Computed values

- low-density amorphous structure of InGaZnO4 at 4.75 grams per cubic centimetre, O atom (bonded to 1 In and 2 Ga at 1.85 to 2.13 Å), defect-free, quenched sample 3: r2SCAN with semicore states (remark: such values missed their lab check; a learned potential made the glass) ¹⁷O quadrupole coupling C_Q (eQV_zz/h) 5.11 MHz